With vdW-DF2, we obtain for Co5Cu (space group P-62m) (uniaxial strain ε = +2.4% along [1-100]) an electronic density of states near the Fermi level (within about 0.2 eV) of 0.732 states/eV per atom, a spin polarisation near the Fermi level of -61.40 % and a largest atomic spin magnetic moment of 1.601 Bohr magnetons.
Calculations on Ti2V2Si3Ge (space group Pm) (+2% uniaxial strain along [010], other dimensions held) with r2SCAN meta-GGA yield an electronic density of states near the Fermi level (within about 0.2 eV) of 0.655 states/eV per atom, a strain energy per atom of 4.637 meV atom⁻¹ and a uniaxial normal stress (compression negative) of 5.231 GPa.
Calculations on LaY2 (space group P-6m2) (uniaxial strain ε = +1.2% along [11-20]) with DFT (PBE) yield an electronic density of states near the Fermi level (within about 0.2 eV) of 1.885 states/eV per atom, a strain energy per atom of 0.704 meV atom⁻¹ and a uniaxial normal stress (compression negative) of 0.595 GPa.
Calculations on GaBGeO (space group P3m1) (pressurized to 10 GPa) with DFT (PBEsol) yield an electronic density of states near the Fermi level (within about 0.2 eV) of 0.182 states/eV per atom.
With rSCAN, we obtain for tungsten (W) an electronic density of states near the Fermi level (within about 0.2 eV) of 0.442 states/eV per atom and a ⟨vF⟩ of 8.232 10⁵ m/s.
With DFT (PBE), we obtain for NiMo (space group P4/mmm) (constrained to the NiFe lattice) an electronic density of states near the Fermi level (within about 0.2 eV) of 0.911 states/eV per atom, a ⟨vF⟩ of 4.497 10⁵ m/s and a largest atomic spin magnetic moment of 0.000 Bohr magnetons.
Calculations on ZrTiSiGe (space group Pm) (at 9 GPa) with DFT (PBE) yield an electronic density of states near the Fermi level (within about 0.2 eV) of 0.252 states/eV per atom.
Calculations on WNi2Al (space group Fm-3m) (at 12 GPa) with DFT (PBEsol) yield an electronic density of states near the Fermi level (within about 0.2 eV) of 0.616 states/eV per atom.